DFT results

| compound | system | method | remark | binding energy to the surface (negative if bound) [eV] |
|---|---|---|---|---|
| SiMe3(NMe2) adsorbed on α-quartz SiO2(0001) with 9.7 geminal silanols per nm² | adsorbed as the whole molecule, 0.70 per square nanometre | HSE06-D3//r2SCAN+rVV10 | the same calculation in r2SCAN+rVV10 missed its lab check | -0.80 |